[r2SCAN] WMo2AlN4 (P3m1, #156): mean density of states in a window of roughly ±0.4 eV centred on E_F = 0.540 states/eV per atom
[HSE06] La2PdZn (P21/m, #11), V_{Pd}^0, cell size N_atoms = 32: mean density of states in a window of roughly ±0.4 eV centred on E_F = 0.794 states/eV per atom
[r2SCAN] NiAgIn4 (P4/mmm, #123), V_{Ag}^0, cell size N_atoms = 24: mean density of states in a window of roughly ±0.4 eV centred on E_F = 0.427 states/eV per atom
[r2SCAN-L] CaMgRh2Ge2 (C2/m, #12), V_{Ca}^0, cell size N_atoms = 24: mean density of states in a window of roughly ±0.4 eV centred on E_F = 0.473 states/eV per atom
[r2SCAN+rVV10] Au2Ni3Sn2 (R-3m, #166): mean density of states in a window of roughly ±0.4 eV centred on E_F = 0.462 states/eV per atom
[r2SCAN+rVV10] ZrTaCo4 (F-43m, #216), Y_{Zr}, 1 in every 4 substituted: mean density of states in a window of roughly ±0.4 eV centred on E_F = 1.002 states/eV per atom, spin polarization near E_F = -0.67 %, net spin magnetisation per cell = 19.13 μ_B, largest local spin magnetic moment μ_spin = 1.443 μ_B
[WC] CrB-type ScSi (Cmcm, #63): mean density of states in a window of roughly ±0.4 eV centred on E_F = 0.536 states/eV per atom
[HSE12] HfTiSe3Te (P3m1) (remark: doubtful): mean density of states in a window of roughly ±0.4 eV centred on E_F = 0.194 states/eV per atom
[PBEsol] Zr10IrSb5 (C2), neutral Sb vacancy (next to 2 Ir and 8 Zr), 32-atom cell: mean density of states in a window of roughly ±0.4 eV centred on E_F = 0.895 states/eV per atom
[rev-vdW-DF2] Sc10Ge3Te3 (P-62m, #189), Ge_{Te}^0, cell size N_atoms = 32: mean density of states in a window of roughly ±0.4 eV centred on E_F = 0.827 states/eV per atom
[PBEsol] epsilon-Fe2N-type W2C, Se_{C} (site 1 of 2), 1 in every 9 substituted: mean density of states in a window of roughly ±0.4 eV centred on E_F = 0.538 states/eV per atom
[r2SCAN+SOC] Ag12Ga3Sn (P4/mmm) (remark: doubtful: the k-mesh, or the interpolation on it, may be too coarse): mean density of states in a window of roughly ±0.4 eV centred on E_F = 0.331 states/eV per atom